Simulation summary

AgCuSe3Zr (P21/m, #11) by HSE06 => calculated band gap Eg 0.88 eV
Mg2Al2Se5 (P-3m1) by GW (G0W0@r2SCAN) => calculated band gap Eg 2.89 eV